First-principles data

TaVO₅ (P2₁/m, monoclinic), -0.5% uniaxial strain along [100]
functional: DFT (PBEsol)
remark: doubtful
mean electron effective mass: 4.83 m_e